{"compound": "triclinic WLuO4Cl", "space_group": "P-1, #2", "system": "neutral W vacancy (V_{W}), periodic cell with 28 atoms", "method": "DFT-r2SCAN", "calculated gap between filled and empty levels [eV]": 1.544}
{"compound": "rhombohedral Ga3Co4Mn", "space_group": "R-3m, #166", "system": "Ge dopant on a Ga site (Ge_{Ga}) (14-fold site), substituted fraction x = 1/12", "method": "DFT-r2SCAN", "remark": "doubtful: it includes the strain energy of another functional's geometry", "substitution energy [eV]": 0.00}
{"compound": "monoclinic SnGe3", "space_group": "C2, #5", "method": "DFT-PBEsol", "formation energy [eV per atom]": 0.03}
{"compound": "trigonal ZnCd2SeTe2", "space_group": "P3m1, #156", "system": "S dopant on a Te site (S_{Te}) (site 3 of 4), substituted fraction x = 1/16", "method": "vdW-DF", "remark": "doubtful: it includes the strain energy of another functional's geometry", "substitution energy [eV]": -0.97}